hexagonal gallium nitride, F–Li defect pair (F_N–Li_Ga), minimum-energy configuration at every charge state | r2SCAN (remark: not checked against measurements) | lowest principal value of the force dipole tensor at defect charge q = 0 (positive when it dilates the crystal): 4.0 eV | median of the three elastic dipole tensor eigenvalues for the defect with charge 0 (positive when the crystal tends to expand): 4.8 eV | largest principal value of the elastic dipole tensor in charge state 0 (positive for lattice expansion): 5.1 eV
wurtzite beryllium oxide, F–H defect pair (F_O–H_i), minimum-energy configuration at every charge state | DD-r2SCAN (remark: the pair may not be bound; not checked against measurements) | min eig(P_ij), elastic dipole tensor, q = +2, E_F − E_VBM = 0 (positive for expansion): 4.7 eV | median eigenvalue of P_ij for q = +2 and E_F = E_v (positive = lattice expansion): 6.8 eV | highest principal component of the elastic dipole tensor, P_max (charge state +2, Fermi level at the valence band maximum, positive for expansion of the host): 20.7 eV
zinc-blende GaAs [F-43m], F on As's site, in its lowest form at each charge | HSE06 | lowest principal value of the force dipole tensor at defect charge q = 0 (positive when it dilates the crystal): -12.1 eV | median of the three elastic dipole tensor eigenvalues for the defect with charge 0 (positive when the crystal tends to expand): -6.9 eV | largest principal value of the elastic dipole tensor in charge state 0 (positive for lattice expansion): 1.9 eV
4H-SiC [P63mc], interstitial W, in its lowest form at each charge | DD-r2SCAN (remark: not checked against measurements) | lowest principal value of the force dipole tensor at defect charge q = 0 (positive when it dilates the crystal): 6.9 eV | median of the three elastic dipole tensor eigenvalues for the defect with charge 0 (positive when the crystal tends to expand): 29.6 eV | largest principal value of the elastic dipole tensor in charge state 0 (positive for lattice expansion): 29.6 eV
cuprite (cuprous oxide), N–H defect pair (N_O–H_i), minimum-energy configuration at every charge state | DD-r2SCAN (remark: not checked against measurements) | lowest principal value of the force dipole tensor at defect charge q = 0 (positive when it dilates the crystal): -0.7 eV | median of the three elastic dipole tensor eigenvalues for the defect with charge 0 (positive when the crystal tends to expand): 1.0 eV | largest principal value of the elastic dipole tensor in charge state 0 (positive for lattice expansion): 2.2 eV
c-indium oxide, Y dopant on an In site, minimum-energy configuration at every charge state | HSE06 (remark: the supercell may bias an open shell's anisotropy; not checked against measurements) | min eig(P_ij), elastic dipole tensor, q = +1, E_F − E_VBM = 0 (positive for expansion): 2.1 eV | median eigenvalue of P_ij for q = +1 and E_F = E_v (positive = lattice expansion): 7.7 eV | highest principal component of the elastic dipole tensor, P_max (charge state +1, Fermi level at the valence band maximum, positive for expansion of the host): 9.6 eV
diamond cubic silicon [Fd-3m, no. 227], interstitial Mn atom, minimum-energy configuration at every charge state | HSE06 | lowest principal value of the force dipole tensor at defect charge q = 0 (positive when it dilates the crystal): 1.5 eV | median of the three elastic dipole tensor eigenvalues for the defect with charge 0 (positive when the crystal tends to expand): 1.5 eV | largest principal value of the elastic dipole tensor in charge state 0 (positive for lattice expansion): 3.6 eV
MgO [Fm-3m], B on Mg's site next to N on O's site, in its lowest form at each charge | r2SCAN (remark: not checked against measurements) | lowest principal value of the force dipole tensor at defect charge q = 0 (positive when it dilates the crystal): -0.7 eV | median of the three elastic dipole tensor eigenvalues for the defect with charge 0 (positive when the crystal tends to expand): 1.4 eV | largest principal value of the elastic dipole tensor in charge state 0 (positive for lattice expansion): 8.6 eV
β-gallium oxide [C2/m, no. 12], C dopant on an O site, minimum-energy configuration at every charge state | r2SCAN (remark: not checked against measurements) | lowest principal value of the force dipole tensor at defect charge q = 0 (positive when it dilates the crystal): -4.9 eV | median of the three elastic dipole tensor eigenvalues for the defect with charge 0 (positive when the crystal tends to expand): 10.0 eV | largest principal value of the elastic dipole tensor in charge state 0 (positive for lattice expansion): 11.2 eV
HfO2 [Pca21], interstitial W, in the lowest form on its migration path | HSE06 (remark: not checked against measurements) | min eig(P_ij), elastic dipole tensor, q = +2, E_F − E_VBM = 0 (positive for expansion): 14.9 eV | median eigenvalue of P_ij for q = +2 and E_F = E_v (positive = lattice expansion): 23.9 eV | highest principal component of the elastic dipole tensor, P_max (charge state +2, Fermi level at the valence band maximum, positive for expansion of the host): 28.5 eV
diamond-cubic Ge [Fd-3m], B on Ge's site next to interstitial H, in its lowest form at each charge | DD-r2SCAN | lowest principal value of the force dipole tensor at defect charge q = 0 (positive when it dilates the crystal): -6.3 eV | median of the three elastic dipole tensor eigenvalues for the defect with charge 0 (positive when the crystal tends to expand): -6.3 eV | largest principal value of the elastic dipole tensor in charge state 0 (positive for lattice expansion): -0.9 eV
argutite (germanium dioxide), Ag dopant on a Ge site, minimum-energy configuration at every charge state | HSE06 (remark: not checked against measurements) | min eig(P_ij), elastic dipole tensor, q = +1, E_F − E_VBM = 0 (positive for expansion): 5.4 eV | median eigenvalue of P_ij for q = +1 and E_F = E_v (positive = lattice expansion): 8.6 eV | highest principal component of the elastic dipole tensor, P_max (charge state +1, Fermi level at the valence band maximum, positive for expansion of the host): 12.4 eV
zincblende indium phosphide, P–H defect pair (P_In–H_i), minimum-energy configuration at every charge state | r2SCAN | min eig(P_ij), elastic dipole tensor, q = +1, E_F − E_VBM = 0 (positive for expansion): -4.3 eV | median eigenvalue of P_ij for q = +1 and E_F = E_v (positive = lattice expansion): -4.3 eV | highest principal component of the elastic dipole tensor, P_max (charge state +1, Fermi level at the valence band maximum, positive for expansion of the host): 5.9 eV
β-silicon nitride, interstitial Ta atom, minimum-energy configuration at every charge state | HSE06 (remark: the supercell may bias an open shell's anisotropy; not checked against measurements) | min eig(P_ij), elastic dipole tensor, q = +2, E_F − E_VBM = 0 (positive for expansion): 4.3 eV | median eigenvalue of P_ij for q = +2 and E_F = E_v (positive = lattice expansion): 6.9 eV | highest principal component of the elastic dipole tensor, P_max (charge state +2, Fermi level at the valence band maximum, positive for expansion of the host): 6.9 eV
Si2N2O [Cmc21], F on O's site next to interstitial H, in its lowest form at each charge | HSE06 (remark: not checked against measurements) | min eig(P_ij), elastic dipole tensor, q = -2, E_F − E_VBM = 0 (positive for expansion): -7.1 eV | median eigenvalue of P_ij for q = -2 and E_F = E_v (positive = lattice expansion): 4.7 eV | highest principal component of the elastic dipole tensor, P_max (charge state -2, Fermi level at the valence band maximum, positive for expansion of the host): 9.6 eV
wurtzite AlN [P63mc], W on Al's site, in its lowest form at each charge | r2SCAN (remark: not checked against measurements) | min eig(P_ij), elastic dipole tensor, q = +1, E_F − E_VBM = 0 (positive for expansion): 6.7 eV | median eigenvalue of P_ij for q = +1 and E_F = E_v (positive = lattice expansion): 6.7 eV | highest principal component of the elastic dipole tensor, P_max (charge state +1, Fermi level at the valence band maximum, positive for expansion of the host): 8.5 eV